Computed values

When a substitutional Ag impurity at the Ge site (Ag_Ge) in phenacite-type Ge3N4 (dopant: Ag, 8.33%) is calculated with DFT (r2SCAN), the total spin magnetic moment of the cell is 1 μB and the maximum spin magnetic moment on a single atom is 0.552 μB.